Simulation summary

When polar o-Hf0.5Zr0.5O2 co-doped on the cation sublattice with Sc (9.38%) and P (9.38%) (zero stress, single Hf13Zr13Sc3P3O64 SQS, single domain, axis 1 ∥ long axis, axis 3 ∥ P (fluorite reference)) is calculated with r2SCAN+rVV10, the clamped-ion piezoelectric constant e33 is 0.48 C/m2, the e33^int is -0.81 C/m2 and the clamped-ion elastic stiffness constant c33 is 427 GPa.